First-principles data

| Compound | Symmetry | System | Theory | Remark | Result |
|---|---|---|---|---|---|
| Ba2MgGa7 | P-4m2 | Sn substituting for Mg, 1 in 4 | DFT (PBEsol) | - | substitutional energy -0.21 eV |
| SrMgPd | Pnma | (100) surface, 15.0 Å film | HSE06 hybrid DFT | - | WF 3.52 eV |
| tetragonal CaMg2Pd9 | P4/mmm, No. 123 | - | BLYP | - | density of states within about 0.4 eV of the Fermi energy 0.805 states/eV per atom |
| Y2Ni4CuP3 | P-4m2 | neutral Y-on-Cu antisite, 40-atom cell | rev-vdW-DF2 | - | density of states within about 0.4 eV of the Fermi energy 0.506 states/eV per atom |
| trigonal In3SbTe2 | P-3m1, No. 164 | P atom occupying a Te lattice site, substitution level 1/8 | r²SCAN+D4+SOC | - | density of states within about 0.4 eV of the Fermi energy 0.297 states/eV per atom |
| trigonal IrCo4Pt (10-10) surface | P-3m1, No. 164 | 9.0 Å thick layer | r2SCAN meta-GGA | - | total magnetic moment per atom 1.44 μ_B/atom |
| tetragonal CaGa3Al | I4mm, No. 107 | Cd atom occupying an Al lattice site, substitution level 1/9 | r²SCAN+D3(BJ) | - | density of states within about 0.4 eV of the Fermi energy 0.226 states/eV per atom |
| rhombohedral In7Te10 | R32, No. 155 | - | evGW@r²SCAN | - | calculated width of the largest electronic gap close to E_F 2.170 eV; calculated occupied-unoccupied gap 2.170 eV |
| cubic Cs2AgBiI6 | - | - | HSE06@PBE | - | calculated band-gap energy 1.44 eV |
| Ba4Mg5La | P4/mmm | (110) surface, 8.9 Å film | HSE06 hybrid DFT | - | density of states within about 0.2 eV of the Fermi energy 1.014 states/eV per atom |
| rhombohedral PdCu | R-3m, No. 166 | neutral Pd-site vacancy, 32-site supercell, μ_Pd at the Pd-rich limit | DFT (PBEsol) | - | E_f 1.75 eV |
| monoclinic Fe5Ga | C2/m, No. 12 | - | r2SCAN meta-GGA | - | density of states within about 0.4 eV of the Fermi energy 0.541 states/eV per atom; spin polarization ratio near the Fermi energy -39.02 %; maximum local spin moment 2.820 μ_B |
| Sn4PtSe10 | P-3m1 | neutral Pt-on-Sn antisite (site 1 of 2), 45-atom cell | DFT-LDA | - | calculated occupied-unoccupied gap 0.025 eV |
| CaSnTeO6 | P312 | - | HISS | - | calculated minimum direct band gap 5.944 eV |
| monoclinic Ta6Nb5 (001) surface | C2/m, No. 12 | 12.4 Å thick layer | r2SCAN meta-GGA | - | average nearest-neighbour interatomic distance 2.729 Å; slab thickness between the outermost nuclei 11.11 Å; shortest interatomic distance 2.554 Å |
| α-RhBi2 (001) surface | - | 9.3 Å thick layer | DFT (PBEsol) | - | WF 4.34 eV |
| tetragonal RbGdTe4 (100) surface | P4/nbm, No. 125 | 10.1 Å thick layer | r2SCAN meta-GGA | - | maximum local spin moment 6.806 μ_B |
| Co2Pt3Ni4 | C2/m | - | EAM (force field) | - | VRH shear modulus G 57.60 GPa; isotropic Young's modulus in the Voigt–Reuss–Hill (VRH) scheme 157.9 GPa; ν_H 0.370; longitudinal acoustic velocity (polycrystalline average) 4.396 km s⁻¹; polycrystalline shear wave velocity 1.994 km s⁻¹; elastic Debye temperature θ_D 292.8 K |
| Na2TlAs | P21/m | neutral Na-on-Tl antisite, 32-atom cell | DFT (PBEsol) | - | calculated width of the largest electronic gap close to E_F 0.206 eV; calculated occupied-unoccupied gap 0.206 eV |
| orthorhombic CaBi2O4 (010) surface | Fdd2, No. 43 | 14.9 Å thick layer | DFT (PBEsol) | - | surface energy 0.52 J/m² |
| tetragonal Ga7P2As5 | I-4m2, No. 119 | - | r²SCAN+D3(BJ)-ATM | - | calculated width of the largest electronic gap close to E_F 1.290 eV; calculated occupied-unoccupied gap 1.290 eV |
| YScCu2O4 | P-3m1 | - | r2SCAN meta-GGA | - | cell length a 3.381 Å; c-axis length 11.35 Å |
| trigonal Ta4NbCN4 | P3m1, No. 156 | Sb atom occupying a Nb lattice site, substitution level 1/4 | MS-B86bl | - | density of states within about 0.4 eV of the Fermi energy 0.308 states/eV per atom |
| hexagonal YPt2Al | P6_3/mmc, No. 194 | - | GAM | doubtful: it includes the strain energy of another functional's geometry | formation energy -0.75 eV/atom |